Computed values

Formula; Functional; Remark; W_sep [J/m^2]
Pm-3m ErMg(110)/Pm-3m lanthanum aluminate (110) interface; r²SCAN+rVV10; this method failed a lab check: work of separation; 2.64